gas-phase reaction Al(NH2)2Cl + NH3 → Al(NH2)3 + HCl by collision-limit rate theory on r2SCAN-D4//ωB97X-D3(BJ) (remark: the same calculation in ωB97M-V missed its lab check on rates; no saddle was found, and the real rate may be far lower) → base-10 logarithm of an upper limit to the limiting high-pressure rate constant k∞ in cm³ molecule⁻¹ s⁻¹ at 100 °C -21.1, base-10 logarithm of an upper limit to the limiting high-pressure rate constant k∞ in cm³ molecule⁻¹ s⁻¹ at 200 °C -18.6, base-10 logarithm of an upper limit to the limiting high-pressure rate constant k∞ in cm³ molecule⁻¹ s⁻¹ at 300 °C -16.9, base-10 logarithm of an upper limit to the limiting high-pressure rate constant k∞ in cm³ molecule⁻¹ s⁻¹ at 400 °C -15.7